{"formula": "4H hexagonal CaTiO3", "case": "stress-free, space group P31c", "xc": "r2SCAN+rVV10", "remark": "not checked against measurements; the 4H hexagonal cell's phonons weren't tested", "mean bond length of Ca [Å]": 2.367, "effective coordination number of Ca": 5.8, "mean bond length of Ti [Å]": 1.938, "effective coordination number of Ti": 5.4}